DFT results

At the r2SCAN+rVV10 level, the (210) surface of Cd4BeSe5 in I-4 shows a surface energy γ of 0.5 J/m².
According to B3LYP, CaGe3Se4 in Pm has a net spin moment of 0.0 Bohr magnetons per atom.
According to r²SCAN, B4CoZr in Cmmm has a density ρ of 6.14 g/cm³, an energy relative to competing phases of -12 meV per atom, an E_coh of 6.48 eV/atom and a D(EF) of 0.33 per eV per atom.
According to HSE06, Sr3Eu3Mg2Si4O16 in P2/c has a theoretical bandgap of 3.0 eV.
At the HSE06 level, FTl in P4/nmm (carriers: holes) shows a minimum vertical separation between the two highest valence bands near the VBM (HSE06) of 1.25 eV.
According to r2SCAN+U, Na2NiO4Ti in C2/c has a formation energy of -2.3 eV/atom.
At the HSE06 level, Ba2Be2O6Zr in R-3m shows a theoretical lowest direct bandgap of 5.97 eV.
According to r2SCAN+DMFT at 600 K with no U on the anions, paramagnetic, TiTaO4 in Cmmm (double counting: following, bands: r2scan, kelvin: 600, wavelength: 5000) has a lowest plasmon energy (DMFT, best-conducting or mean polarization) of 1.64 eV.
At the r2SCAN+U level, B2NiO7W in P1 shows a volume per atom of 9 Å³/atom.
At the Boltzmann equation in PET-OMat, on a structure that the potential relaxed and DFT didn't level, O3Tl2V in Pm (temperature: 300) shows a phonon ⟨Γ/ω⟩ at 300 K (MLIP, BTE) of 7.80 %, a coherence fraction κC/κL at 300 K (MLIP, BTE) of 26.65 %, a 4ph share of the total scattering rate of heat-carrying phonons at 300 K (phonon BTE with an ML potential) of 16.8 % and a phonon MFP at 50% of cumulative κL at 300 K from the Boltzmann transport equation with an MLIP of 6.7 nm.
According to HSE06 with spin-orbit coupling where it matters, at 300 K, BiO3Sc in R-3 (carriers: electrons) has a HSE06 electron DOS mass of 1.53 mₑ.
According to r2SCAN+U, BaCuAs2O7 in P21/c has a volume per atom of 15 Å³/atom.